DFT results

## film of Sn(100) on Al-terminated Ti$_2$AlC(0001)
r²SCAN+rVV10 results
vertical distance across the interface: 2.53 Å